orthorhombic titanium monosilicide (TiSi) (Cmmm, orthorhombic), biaxially strained by -1.2% in the (100) plane by DFT (r2SCAN) => density of states within about 0.2 eV of the Fermi energy 0.511 states/eV per atom